## monoclinic ZrO2 in P21/c, Tc on Zr's site, in its lowest form at each charge
DFT-r2SCAN results
remark: the supercell may bias an open shell's anisotropy; not checked against measurements
dE_f/dε for biaxial strain in the (001) plane, tension positive, q = 0: 86 meV/%
∂E_form/∂ε for [100] uniaxial loading with free lateral relaxation, tensile strain positive, charge 0: -1 meV/%

## non-crystalline InGaZnO4, O atom (bonded to 3 In and 1 Ga; 2.95 Å from the defect) at interstitial H (charge +1; as a hydroxyl; nearest metals Ga at 2.5 Å, Zn at 2.5 Å, Zn at 2.7 Å, Ga at 2.8 Å and Ga at 3.0 Å)
DFT-r2SCAN results
remark: not checked against measurements; a learned potential made the glass; includes a lasting rearrangement of the glass; without the cell's charged background, about 0.2 eV higher per unit of positive charge; with the core hole its sign may differ
initial-state O 1s core-level binding energy shift relative to the O average in the defect-free film: -0.18 eV
initial-state ΔBE(O 1s) vs. the same atom without the defect: 0.00 eV

## amorphous gallium zinc oxide with an atomic Ga:Zn ratio of 5:1, H atom (neighbours Zn at 1.83 Å (which has 4 O); nearest O at 2.27 and 2.40 Å) with the most spin in its sphere at interstitial H (charge 0; as H on metal; nearest metals Zn at 1.8 Å, Zn at 2.3 Å, Ga at 2.5 Å, Ga at 2.9 Å and Ga at 3.1 Å)
LAK on r2SCAN geometries results
remark: a learned potential made the glass; this form is never the stable one in HSE06
spin-up minus spin-down s-electron count in the atomic PAW sphere: 0.307 electrons

## clean Co(0001), ordered monolayer of the thiol C4H10S (R-SH → RS* + ½ H2, R = butyl), 4.76 molecules per nm², 1 per cell
rev-vdW-DF2 results
remark: this kind of calculation missed its lab check; such changes were mostly too negative
work function shift ΔΦ on coating: -1.90 eV

## gas-phase dissociative electron attachment e⁻ + SiMe2(OH)2 → SiMe(OH)2⁻ + CH3
r2SCAN-D4//ωB97X-D3(BJ) results
remark: not checked against measurements
0 K thermochemical threshold energy: 2.87 eV

## amorphous Ta2O5 surface with an OH density of 4.7 nm⁻², reaction O-H* + Hf(NMe2)4 → O-Hf(NMe2)3* + HNMe2 (Hf(NMe2)4 = tetrakis(dimethylamido)hafnium) at a full inhibitor layer of trimethoxy(propyl)silane (bound by Si(nPr)(OMe)3 + H* → SiC5H13O2* + CH4O; 1.6 per nm²), 1.27 nm² cell
r2SCAN+rVV10 results
remark: one patch of a glass that a learned potential made; other bonds change too; the slab has a lower form
reacting H···N separation at the transition state: 1.46 Å
reacting Hf···O separation at the transition state: 2.16 Å
reacting O···H separation at the transition state: 1.13 Å
reacting Hf···N separation at the transition state: 2.22 Å

## NiF2(110), reaction Ni(acac)* + F* + Sn(acac)2(g) → Ni(acac)2* + SnF(acac)(g) at a top Ni atom (originally bonded to 5 F), 1.20 nm² cell
RPBE//r2SCAN+rVV10 results
remark: not checked against measurements; crowded by its periodic images
ligand-uptake reaction energy: 1.42 eV

## tetragonal W5Si3 in I4/mcm
DFT-HSE06 results
remark: not checked against measurements
product of bulk resistivity and electron mean free path for current along a, with constant mean free path: 16.0 ×10⁻¹⁶ Ω m²
c-axis ρ₀λ figure of merit in the constant-mean-free-path approximation: 18.7 ×10⁻¹⁶ Ω m²
ρλ averaged over directions at constant λ: 16.8 ×10⁻¹⁶ Ω m²

## cubic diamond (C), As in an interstitial position (As_i)
DD-RSH-CAM results
remark: a lower state may be missing; a further charge may be stable; this method missed its lab check
highest stable charge state: 1 e
q_min (lowest stable charge state): 0.00 e

## single Nb atom on free-standing monolayer 1H-MoSe2 with a single Mo vacancy
HSE06+rVV10 on r2SCAN+rVV10 geometries results
remark: the same calculation in r2SCAN+rVV10 missed its lab check
E_bind at the most favourable binding site, free-atom reference, positive when bound: 13.92 eV
relative energy of the deepest site (zero: adatom on pristine sheet): -11.66 eV

## reaction Hf(N(CH3)2)(NH2)* → Hf(N(CH3)2)(NH)* + H* on Hf/N-terminated HfN(100)
harmonic transition-state theory on RPBE//rev-vdW-DF2 results
remark: the program warned about an electronic state; the barrier may be too low, as DFT didn't follow the whole path
decadic logarithm of the forward rate coefficient in s⁻¹ at 200 °C: 5.2
decadic logarithm of the forward rate coefficient in s⁻¹ at 300 °C: 6.6
decadic logarithm of the forward rate coefficient in s⁻¹ at 400 °C: 7.5
300 °C reverse rate constant per site at unit coverages, log10(k/s⁻¹): 1.7

## the aqueous cleavage of the Ge-H bond of GeH(GeH3)F-H (a cluster model of germanium) by F⁻, 3 further explicit waters, etchant at 1 mol/L, associative path
r2SCAN-D4/SMD//B3LYP-D4 results
remark: this method missed its lab check; a lower path may exist; ωB97M-V's barriers for Ge and SiGe are far above those from measured etch rates
effective activation Gibbs energy at 25 °C (maximum rise above the lowest preceding minimum, reactants included): 139.7 kJ mol⁻¹
base-10 logarithm of the per-bond Eyring rate in s⁻¹ at 25 °C and an etchant concentration of 1 mol L⁻¹: -11.7